First-principles data

According to r²SCAN+rVV10, the reaction O-SiH2(NMe2)* + NH3 → O-SiH2(NH2)* + HNMe2 (co-reactant's ligand exchange; following O-H* + SiH2(NMe2)2 → O-SiH2(NMe2)* + HNMe2; the grafted Si is bonded to one O of the surface) on α-cristobalite SiO₂(101) slab with 4.9 single Si–OH groups per square nanometer of surface (1.63 nm² cell) has a d_Si–N (newly formed bond, final state) of 1.72 Å and a d_H–O (newly formed bond, final state) of 0.99 Å.